Simulation summary

1. SrMg₂P₂ (P-3m1), (11-20) facet, slab thickness = 10.7 Å: HSE06 hybrid DFT calculated band gap 2.1 eV
2. ordered SnS₁.₅Te₀.₅ (C2/m): r2SCAN+D3(BJ) calculated band gap 0.7 eV